Computed values

## oxygen vacancy occupied by one hydrogen atom in low-density amorphous InGaZnO4 (ρ = 5.53 g/cm³)
HISS results
remark: a learned potential made the glass; not checked against measurements; leaves out levels buried in the valence band; some of its traps are shallow in r2SCAN, and may ionise in a larger cell
standard deviation over sites of the occupied Kohn-Sham defect level, charge -1: 0.48 eV